DFT results

A neutral Zr vacancy (site 1 of 3) in HfZr3N4 (C2/m) (32-atom cell, from the pure elements) was studied in r2SCAN, where its formation energy equals 2.27 eV.
Within PBE, Ta3Zr3Sn2 (Pmm2) (remark: doubtful: it includes the strain energy of another functional's geometry) is found to have an enthalpy of formation of -0.11 eV/atom.
Within optB88-vdW, a (11-20)-oriented surface of ZnSiN2 (#156) (7.6-Å-thick slab) is found to have an EA of 4.40 eV.
N substituting for O (site 2 of 6) in MgZn5O6 (P3m1) (1 in 18) was studied in SevenNet-l3i5 (machine-learned potential), where its substitution energy equals 4.16 eV.